| Compound | Space group | Case | Theory | Remark | Result | measured |
|---|---|---|---|---|---|---|
| orthorhombic Zr4PdAu | Cmmm, #65 | - | AM05 | - | theoretical energy gap 0.00 eV | - |
| monoclinic MoPbO2 | C2/m, #12 | - | HSE06 hybrid DFT | - | theoretical energy gap 0.00 eV | - |
| tetragonal AlSnSe2 | I4/mcm, #140 | - | revTPSS | - | theoretical energy gap 0.00 eV | - |
| tetragonal Ge | P4_32_12, #96 | +2.25% [110]/[001] shear strain | DFT (PBEsol) | - | lowest zone-centre optic mode frequency (negative when imaginary) 49.05 cm^-1 | - |
| InPt2Te3 | P-3m1 | - | mBEEF | - | heat of formation -0.33 eV/atom | - |
| cubic MgLaCuGa | F-43m, #216 | - | PET-MAD-S 1.6 (machine-learned potential) | - | average volume per atom 21.4 Å³/atom | - |
| Hf2Ti2AsSb | I4mm | - | HSE06 hybrid DFT | - | theoretical energy gap 0.00 eV | - |
| triclinic RbSnAlF6 | P1, #1 | keeping the CsSnAlF6 lattice | SG4 | - | one-third of the trace of the high-frequency dielectric tensor 2.295; long-wavelength index of refraction (isotropic average) 1.515 | - |
| orthorhombic LaPdZnGa2 | F222, #22 | - | DFT (PBEsol) | - | DOS within ~0.4 eV of EF 0.630 states/eV per atom | - |
| cubic Li4Cl3Br | Pm-3m, #221 | - | BEEF-vdW | - | heat of formation -1.88 eV/atom | - |
| L10 AuCu | P4/mmm, #123 | -1.6% strain applied along the [001] axis | WC | doubtful | mean Fermi speed 9.328 10⁵ m/s | - |
| HfPtSi | F-43m | at 2.5 GPa | RS-DDH | - | theoretical smallest direct gap 2.526 eV | - |
| β-MnB | - | biaxial ε∥ = +1%, (100) plane | r2SCAN meta-GGA | without LO-TO splitting | ω_max(Γ) 753 cm^-1 | - |
| cubic Cs3TaS4 | I-43m, #217 | - | DFT (PBEsol) | without LO-TO splitting | ω_max(Γ) 420 cm^-1 | - |
| tetragonal ZrVRu2 | P4/mmm, #123 | - | vdW-DF | - | theoretical energy gap 0.00 eV | - |
| rhombohedral KPF6 | R-3, #148 | - | HSE06+BSE | - | binding energy of the lowest zero-momentum exciton 2.905 eV; excitation energy of the lowest-lying bright excitonic state 8.146 eV; n(589 nm) with excitonic effects 1.424 | - |
| triclinic TlPS2TeSe | P1, #1 | - | DFT (PBEsol) | - | lowest zone-centre optic mode frequency (negative when imaginary) 51.20 cm^-1 | - |
| In4AlAs4Sb | R3m | +1.5% shear strain between [1-100] and [11-20] | HISS | - | theoretical energy gap 0.88 eV | - |
| tetragonal Pt8NiPd | P4/m, #83 | biaxial ε∥ = -1.6%, (001) plane | DFT (PBEsol) | - | DOS within ~0.2 eV of EF 1.674 states/eV per atom; spin polarisation near the Fermi level -13.72 %; highest spin magnetic moment among all atomic sites 0.595 μ_B; strain energy per atom 6.669 meV/atom; average of the two in-plane principal stresses (tension taken as positive) -4.851 GPa | - |
| trigonal HgCd2Zn3Te6 | P3m1, #156 | - | DFT (PBEsol) | - | heat of formation -0.33 eV/atom | - |
| hexagonal Hf2Nb2Al3 | P6/mmm, #191 | - | r2SCAN meta-GGA | - | ρ 8.285 g cm⁻³; nearest-neighbor distance averaged over all atoms 2.702 Å; a 5.259 Å; c-axis length 5.220 Å; ⟨d⟩ from the Nb site to its 15 NNs 3.128 Å | - |
| InGa5Sb6 | P3m1 | - | r²SCAN+SOC | doubtful: it includes the strain energy of another functional's geometry | heat of formation -0.21 eV/atom | - |
| monoclinic Ga2AlAsTe3 | Cm, #8 | - | PBEsol0 | - | theoretical smallest direct gap 1.338 eV | - |
| monoclinic TiZrSnS6 | Cm, #8 | biaxial ε∥ = +0.8%, (001) plane | r²SCAN+D3(BJ) | - | theoretical smallest direct gap 0.976 eV | - |
| rhombohedral ZnSiN2 | R3m, #160 | - | PET-OMAD-S+D3(BJ) (machine-learned potential) | without LO-TO splitting | ω_max(Γ) 1023 cm^-1 | - |
| orthorhombic Ag3Sb | Pmmn, #59 | biaxial ε∥ = +1.5%, (010) plane | r2SCAN meta-GGA | - | longest Ag bond length in the first coordination shell 3.176 Å; out-of-plane strain normal to (010) -1.559 % | - |
| rhombohedral Ag3LiS2 | R-3m, #166 | - | DFT-LDA | doubtful: it relaxed to a cell whose proportions differ from the given one's by over 8% | average volume per atom 21.1 Å³/atom | - |
| hexagonal WN2 | P-6m2, #187 | biaxial ε∥ = +1.2%, (10-10) plane | N12-SX | - | theoretical energy gap 1.65 eV | - |
| antifluorite Mg2Ge | Fm-3m | - | DFT-LDA | - | heat of formation -0.31 eV/atom | formation enthalpy = -0.398 eV/atom (cubic, 298 K) |
| rhombohedral C5Bi4 | R3c, #161 | - | r²SCAN+D3(BJ) | - | heat of formation 1.49 eV/atom | - |
| GeSi2 | P-3m1 | +3% biaxial strain in the (0001) plane | r2SCAN meta-GGA | without LO-TO splitting | ω_max(Γ) 474 cm^-1 | - |
| tetragonal CaSnTe2 | P4/mmm, #123 | - | DFT (PBEsol) | without LO-TO splitting | ω_max(Γ) 172 cm^-1 | - |